crystal, symmetry, method, remark, "energy of mixing ΔE_mix (reference states: BaSr3O4 and BaCa3O4, both in space group Cmmm) [meV atom⁻¹]"
ordered Ba0.25Sr0.25Ca0.5O, #65, PBEsol+D3(BJ), doubtful: the cell and its end members may not have kept one structure, 53.04